Within DFT (PBEsol), sulfur replacing nitrogen in rock salt ZrN (1 in every 16 substituted) (remark: doubtful) is found to have a substitutional energy of 2.36 eV.
Within r2SCAN meta-GGA, ordered Cd₀.₅Hg₀.₅Se₀.₂₅Te₀.₇₅ (Cm) is found to have a mean atomic volume of 33.9 Å3/atom.
Within LAK, the corundum-type In₂O₃(0001) surface (12.1 Å thin film) is found to have a valence band maximum below the vacuum level of 6.46 eV. Experimentally, In2O3 (Ia-3) has an ionisation energy of 8.15 eV.
the chalcopyrite MgSiAs₂(110) surface (6.3 Å thin film) was studied in PET-OMAD-S (machine-learned potential), where its specific surface energy equals 0.69 J m⁻².
Within DFT (PBE), ordered In₀.₂₅Ga₀.₂₅Al₀.₅N (P3m1) is found to have a calculated minimum direct band gap of 1.187 eV.
Within MACE-MPA-0 (machine-learned potential), the ordered Sn₀.₂₅Si₀.₂₅Ge₀.₅(112̄0) surface (R3m) (slab thickness 4.1 Å, H-passivated) is found to have a surface energy referenced to the bulk and molecular H₂ of 0.179 J m⁻².
Within PET-OMat-S (machine-learned potential), the CoNiGeSi(100) surface (P2₁) (4.5 Å thin film) is found to have a specific surface energy of 1.26 J m⁻².
the phenacite-type Ge₃N₄(0001) surface (7.7 Å thin film) was studied in DFT (PBE), where its electron affinity (EA) equals 5.08 eV.